DFT results

MoSTe (space group R3m), two-dimensional crystal, 1 layer | r²SCAN+D3(BJ) (remark: doubtful) | ionization potential 4.53 eV
GeSi5 (space group P3m1), neutral Si vacancy (site 7 of 10), 36-atom cell, Ge-rich | r2SCAN (remark: doubtful: it includes the strain energy of another functional's geometry) | defect formation enthalpy ΔHf 4.03 eV